Calculated properties

Crystal & Space group & Case & Method & Result \\
\hline
β-Ga2O3 & C2/m & (100) surface, 5.9 Å film & DFT-LDA & mean distance to the nearest neighbour 1.850 Å; distance between the film's outermost nuclei 4.051 Å; shortest distance between two atoms 1.836 Å \\
Bi & - & (11-20) film, about 14 Å thick, with As for the outermost Bi & DFT (PBE) & mean distance to the nearest neighbour 2.739 Å; height between the outermost atoms 10.35 Å; distance from a replaced site to the nearest atom of the rest of the film 2.822 Å \\
InAs (indium arsenide) & - & thin (110)-oriented layer, ~9 Å thick, outermost As replaced by N & DFT (PBEsol) & mean distance to the nearest neighbour 2.289 Å; height between the outermost atoms 5.250 Å; distance from a replaced site to the nearest atom of the rest of the film 2.115 Å \\
orthorhombic HfWO4 & Cmmm & (010) surface, 3.5 Å thick film & DFT (PBEsol) & mean distance to the nearest neighbour 1.984 Å; distance between the film's outermost nuclei 2.451 Å; shortest distance between two atoms 1.946 Å \\
orthorhombic TaNb2CN2 & Imm2 & (010) surface, 8.8 Å thick film & DFT (PBE) & mean distance to the nearest neighbour 2.148 Å; distance between the film's outermost nuclei 7.090 Å; shortest distance between two atoms 2.055 Å \\
cubic ordered Mg0.75Cd0.25 & Pm-3m & (111) surface, 7.5 Å thick film & DFT-LDA & mean distance to the nearest neighbour 3.056 Å; distance between the film's outermost nuclei 5.233 Å; shortest distance between two atoms 3.044 Å \\
Pd2Ga & Pnma & (001) surface, 3.9 Å film & DFT (PBEsol) & mean distance to the nearest neighbour 2.504 Å; distance between the film's outermost nuclei 2.739 Å; shortest distance between two atoms 2.430 Å \\
tetragonal ZrAlC2 & P4/mmm & (110) surface, 11.4 Å thick film & DFT (PBEsol) & mean distance to the nearest neighbour 2.188 Å; distance between the film's outermost nuclei 9.176 Å; shortest distance between two atoms 2.093 Å \\
corundum-type indium oxide & - & (0001) surface, 12.3 Å thick film & r2SCAN meta-GGA & mean distance to the nearest neighbour 2.090 Å; distance between the film's outermost nuclei 10.07 Å; shortest distance between two atoms 1.990 Å \\
YRuBi & F-43m & (110) surface, 4.7 Å film & DFT (PBE) & mean distance to the nearest neighbour 2.604 Å; distance between the film's outermost nuclei 2.421 Å; shortest distance between two atoms 2.524 Å \\
cubic Na3Bi (sodium bismuthide) & Fm-3m & (110) surface, 16.1 Å thick film & DFT (PBEsol) & mean distance to the nearest neighbour 3.198 Å; distance between the film's outermost nuclei 14.21 Å; shortest distance between two atoms 3.143 Å \\
Pt2CuAl6 & I4/mmm & (100) surface, 8.3 Å film & DFT (PBE) & mean distance to the nearest neighbour 2.506 Å; distance between the film's outermost nuclei 6.295 Å; shortest distance between two atoms 2.485 Å \\